Simulation summary

We ran DFT-HSE06 on interstitial Si in 3C-SiC (F-43m) (3C polytype, charge +1, spin 1/2, about Cs symmetry, nucleus: Si with 3 C at 1.75 to 1.95 Å and 4 Si at 2.14 to 2.48 Å, part of the defect and with the most spin) (remark: this charge is never the stable one; the state is in doubt) and found that its spin density integrated over the atom's Voronoi cell is 0.334 electrons, its PAW-sphere s spin population of the atom is 0.064 electrons, its l = 1 component of the spin population in the atom's PAW sphere is 0.145 electrons and its d contribution to the site's PAW-sphere spin magnetisation is 0.007 electrons. We ran r2SCAN on HSE06 geometries on interstitial Ta in beta-Si3N4 (P63/m) (charge +3, spin 1, about S6 symmetry, nucleus: Si with 4 N at 1.73 to 1.75 Å, 5.77 Å from the atom with the most spin, mean of 6 alike) and found that its spin density integrated over the atom's Voronoi cell is 0.000 electrons. When a Gaᵢ center in zinc-blende GaP (F4̄3m) (charge +2, spin 1/2, about Td symmetry, nucleus: P with 5 Ga at 2.41 to 2.46 Å, 2.41 Å from the atom with the most spin, mean of 4 alike) is calculated with r2SCAN on HSE06 geometries, the spin density integrated over the atom's Voronoi cell is 0.036 electrons. We ran DFT-HSE06 on a Taᵢ center in monoclinic HfO₂ (P2₁/c) (charge 0, spin 1/2, about C1 symmetry, nucleus: Hf with 7 O at 2.02 to 2.23 Å, 3.35 Å from the atom with the most spin) and found that its spin density integrated over the atom's Voronoi cell is 0.001 electrons. When a Co_Ga center in monoclinic Ga₂O₃ (charge +1, spin 1/2, on the Ga site with 6 O at a mean 2.00 Å, about Cs symmetry, nucleus: Co with 6 O at 1.84 to 1.95 Å, part of the defect and with the most spin) is calculated with DD-PBE0 on HSE06 geometries, the spin density integrated over the atom's Voronoi cell is 1.093 electrons. We ran DFT-HSE06 on a Pt_Si center in c-Si (charge -1, spin 1/2, about C1 symmetry, nucleus: Si with 1 Pt at 2.31 Å and 3 Si at 2.31 to 2.41 Å, 2.31 Å from the atom with the most spin) (remark: not the lowest state that a search found; the ground state is unsure) and found that its spin density integrated over the atom's Voronoi cell is -0.001 electrons, its PAW-sphere s spin population of the atom is -0.004 electrons, its l = 1 component of the spin population in the atom's PAW sphere is -0.011 electrons and its d contribution to the site's PAW-sphere spin magnetisation is 0.006 electrons. When the C_Si–V_Si pair in α-quartz SiO₂ (P3₂21) (charge -3, spin 1/2, about C1 symmetry, nucleus: Si with 4 O at 1.60 to 1.64 Å, 1.6 Å from the atom with the most spin) is calculated with DFT-HSE06 (remark: HSE06, which gave the structure, may spread the hole too far), the spin density integrated over the atom's Voronoi cell is 0.005 electrons, the PAW-sphere s spin population of the atom is -0.004 electrons, the l = 1 component of the spin population in the atom's PAW sphere is -0.003 electrons and the d contribution to the site's PAW-sphere spin magnetisation is 0.008 electrons. When N on O's site in cubic Y2O3 (Ia-3) (charge +2, spin 1/2, about C1 symmetry, nucleus: Y with 6 O at 2.16 to 2.56 Å, 3.43 Å from the atom with the most spin, mean of 2 alike) is calculated with DFT-HSE06, the spin density integrated over the atom's Voronoi cell is 0.004 electrons, the PAW-sphere s spin population of the atom is 0.001 electrons, the l = 1 component of the spin population in the atom's PAW sphere is 0.004 electrons and the d contribution to the site's PAW-sphere spin magnetisation is 0.002 electrons. We ran PBEsol on HSE06 geometries on Zr on Al's site in α-Al2O3 (R-3c) (charge 0, spin 1/2, about C1 symmetry, nucleus: Zr with 6 O at 1.99 to 2.19 Å, part of the defect and with the most spin) and found that its spin density integrated over the atom's Voronoi cell is 0.662 electrons. When a Feᵢ center in hexagonal GaN (charge +1, spin 3/2, about C3v symmetry, nucleus: Ga with 4 N at 1.92 to 2.01 Å and 1 Fe at 2.53 Å, 2.53 Å from the atom with the most spin, mean of 3 alike) is calculated with DD-PBE0 on HSE06 geometries, the spin density integrated over the atom's Voronoi cell is 0.000 electrons. When a V_O center in Si₂N₂O (Cmc2₁) (charge +1, spin 1/2, about Cs symmetry, nucleus: Si with 1 O at 1.62 Å and 3 N at 1.71 to 1.75 Å, 3.0 Å from the atom with the most spin, mean of 2 alike) is calculated with DD-PBE0 on HSE06 geometries (remark: this charge is never the stable one), the spin density integrated over the atom's Voronoi cell is 0.004 electrons. When a Fᵢ center in zinc-blende Si₀.₅Ge₀.₅ (an ordered alloy, charge 0, spin 1/2, about Cs symmetry, nucleus: Si with 4 Ge at 2.36 to 2.40 Å, 2.36 Å from the atom with the most spin, mean of 3 alike) is calculated with DFT-HSE06 (remark: this charge is never the stable one), the spin density integrated over the atom's Voronoi cell is 0.047 electrons, the PAW-sphere s spin population of the atom is 0.009 electrons, the l = 1 component of the spin population in the atom's PAW sphere is 0.007 electrons and the d contribution to the site's PAW-sphere spin magnetisation is 0.003 electrons.